Simulation summary

## α-quartz SiO₂ (P3₂21), Fe substitutional on Si, charge -1, spin 5/2, about C2 symmetry, nucleus: Si with 4 O at 1.58 to 1.63 Å, 3.15 Å from the atom with the most spin, mean of 2 alike
DD-PBE0 on HSE06 geometries results
N↑ − N↓ in the atom's Voronoi cell: 0.011 electrons